Calculated properties

We ran DFT (PBEsol) on a neutral vacant yttrium site (Va(Y)) in MgLa2Y [#12] (32-atom supercell, elemental reference states) and found that its ΔE_f is 1.65 eV.
We ran PET-OMAD-S (machine-learned potential) on a neutral N vacancy (site 2 of 3) in Ta4WC2N3 [Cm] (30-atom cell, from the pure elements) and found that its ΔE_f is 3.81 eV.
We ran hybrid DFT (HSE06) on a neutral vacant selenium site (Va(Se)) in diindium selenide (In2Se) [#194] (24-atom cell, In-rich growth conditions) (remark: doubtful: it includes the strain energy of another functional's geometry) and found that its ΔE_f is 1.07 eV.
When a neutral vacant zinc site (Va(Zn)) (3-fold site) in Zn2GeSiN4 [#6] (32-atom supercell, elemental reference states) is calculated with rVV10 (remark: doubtful: it includes the strain energy of another functional's geometry), the ΔE_f is 3.72 eV.
When a neutral aluminum-on-strontium antisite (Al(Sr)) in SrCaAuAl [#38] (24-atom supercell, elemental reference states) is calculated with DFT (LDA) (remark: doubtful: it includes the strain energy of another functional's geometry), the ΔE_f is 1.13 eV.
When a neutral vacant lanthanum site (Va(La)) in LaPd2O4 [#88] (28-atom supercell, elemental reference states) is calculated with hybrid DFT (HSE06) (remark: doubtful: it includes the strain energy of another functional's geometry), the ΔE_f is 14.11 eV.
We ran mBEEF on a neutral Ta-on-V antisite in ZrTaV2Ge2 [P4mm] (24-atom cell, from the pure elements) (remark: doubtful: it includes the strain energy of another functional's geometry) and found that its ΔE_f is 0.33 eV.
When a neutral vacant barium site (Va(Ba)) (next to 4 Se and 2 Te) in Ba2SeTe [#123] (32-atom supercell, elemental reference states) is calculated with DFT (r2SCAN), the ΔE_f is 7.14 eV.
When a neutral native bismuth interstitial (Bi(i)) in double perovskite caesium sodium bismuth chloride (30-atom supercell, elemental reference states) is calculated with SCAN+rVV10 (remark: doubtful: it includes the strain energy of another functional's geometry), the ΔE_f is 4.01 eV.
When a neutral native titanium interstitial (Ti(i)) in TiNbAlN [#187] (32-atom supercell, elemental reference states) is calculated with PET-OMAD-S (machine-learned potential), the ΔE_f is 3.40 eV.
When a neutral Ga interstitial in YRh2GaSi [P4/nmm] (30-atom cell, from the pure elements) is calculated with rev-vdW-DF2 (remark: doubtful: it includes the strain energy of another functional's geometry), the ΔE_f is 2.23 eV.
When a neutral vacant silver site (Va(Ag)) in Rh2AgGa2 [#127] (30-atom supercell, elemental reference states) is calculated with hybrid DFT (HSE06) (remark: doubtful: it includes the strain energy of another functional's geometry), the ΔE_f is 0.35 eV.